{"formula": "Pt4Cu3Al3", "sg": "P1", "case": "neutral Cu vacancy (next to 2 Al, 4 Cu and 5 Pt), 30-atom cell, from the pure elements", "xc": "r2SCAN meta-GGA", "defect formation enthalpy ΔH_f [eV]": 1.23}
{"formula": "orthorhombic LaIrZn", "sg": "Pnma", "xc": "HSE06 hybrid DFT", "computed E_gap [eV]": 0.00}
{"formula": "tetragonal LaOAt", "sg": "P4/nmm", "xc": "PET-MAD-S 1.6+D3(BJ) (machine-learned potential)", "elastic stiffness c44 [GPa]": 17.69, "ν (Hill average)": 0.208}
{"formula": "V3W3N4", "sg": "P4mm", "case": "(110) surface, 6.1 Å film", "xc": "r2SCAN+SOC", "remark": "doubtful: it includes the strain energy of another functional's geometry", "surface energy [J/m²]": 1.94}
{"formula": "rhombohedral MgScS2", "sg": "R-3m", "case": "neutral missing magnesium atom, 28-site supercell", "xc": "DFT (PBEsol)", "DOS within ~0.4 eV of E_F [states/eV per atom]": 0.370}
{"formula": "rhombohedral Al2NP", "sg": "R3m", "xc": "r2SCAN+D3(BJ)", "cell parameter a [Å]": 3.443, "lattice parameter c [Å]": 17.30}
{"formula": "rhombohedral Zn4In4PO9", "sg": "R3m", "case": "pair arrangement: intermediate", "xc": "r2SCAN meta-GGA", "remark": "doubtful: the reference from which the result counts may be unsound", "energy change ΔE on forming the pair from isolated defects [eV]": 2.245}
{"formula": "orthorhombic Ti2VGe6", "sg": "C222", "case": "neutral missing germanium atom (next to 5 Ge, 4 Ti and 1 V), 36-atom host supercell, chemical potentials taken from the elemental phases", "xc": "DFT (PBEsol)", "defect formation enthalpy ΔH_f [eV]": 2.16}